Calculated properties

CsY(SeO3)2 (space group Pa-3) / r2SCAN shifted to the HSE06 gap / onset of direct absorption at 10 per μm: 6.17 eV / direct absorption at 589 nm: 0.00 per μm / efficiency of an ideal solar cell 0.5 μm thick by direct absorption: 0.0 %
Na₆ZnBr₆Cl₂ (space group Fm3̄m, cubic) / r2SCAN+rVV10 shifted to the HSE06 gap / onset of direct absorption at 10 per μm: 5.71 eV / direct absorption at 589 nm: 0.00 per μm / efficiency of an ideal solar cell 0.5 μm thick by direct absorption: 0.0 %
Na₁₀Be₄Si₄O₁₇ (space group P4̄3m, cubic) / r2SCAN shifted to the HSE06 gap / onset of direct absorption at 10 per μm: 7.40 eV / direct absorption at 589 nm: 0.00 per μm / efficiency of an ideal solar cell 0.5 μm thick by direct absorption: 0.0 %
double perovskite Ba₂LuNbO₆ / r2SCAN shifted to the HSE06 gap / onset of direct absorption at 10 per μm: 4.74 eV / direct absorption at 589 nm: 0.00 per μm / efficiency of an ideal solar cell 0.5 μm thick by direct absorption: 0.0 %